Computed values

We ran r²SCAN+rVV10 on a surface Rh atom (bonded to 9 Rh, and to C and Al of the adsorbate; 0.2 Å above the adsorbate-free surface's top heavy atom; one of 2 alike) beside intact adsorbed AlHMe2 on pristine Rh(111) (coverage 1.01 per nm²) (remark: at best metastable, as a reacted form is lower) and found that its shortest Rh–Rh bond is 2.65 Å, its maximum bond distance r_max(Rh–Rh) is 2.82 Å, its length of the Rh-C bond to the adsorbed species is 2.15 Å and its length of the Rh-Al bond to the adsorbed species is 2.46 Å.